Simulation summary

crystal & symmetry & case & functional & remark & result \\
\hline
KSrAs & #216 & - & HSE06 hybrid DFT & doubtful: it includes the strain energy of another functional's geometry & enthalpy of formation -0.84 eV atom⁻¹ \\
SrMgAu2Si2 & #164 & fixed SrMgCu2Si2 cell & DFT (PBEsol) & - & lowest Γ-point phonon frequency excluding acoustic modes (imaginary reported as negative) 74.14 cm^-1 \\
CaPbSeO6 & #149 & - & DFT (PBEsol) & without LO-TO splitting & top zone-centre optical mode 649 cm^-1 \\
ordered HfS1.5Se0.5 & #6 & (100)-plane biaxial strain: -2.25% & HSE06+D3 & - & lowest Γ-point phonon frequency excluding acoustic modes (imaginary reported as negative) 60.39 cm^-1 \\